{"formula": "ZrPt4Pd", "sg": "Cmcm", "case": "(010) surface, 17.8 Å film", "xc": "PET-OMAD-S (machine-learned potential)", "surface energy [J/m2]": 2.3}